Computed values

We ran PBEsol+DMFT on kotulskite (palladium monotelluride) (P6$_3$/mmc) and found that its largest lasting moment of a d shell in the paramagnet is 0.031 μB, its largest instantaneous moment of a d shell is 0.746 μB and its mass enhancement of the quasiparticles is 1.031.
We ran HISS on the Au-Ag-Zn compound Au$_2$AgZn (P4/mmm) (P = 8 GPa) and found that its lowest optical phonon at the zone centre (negative if imaginary) is 75.48 cm⁻¹.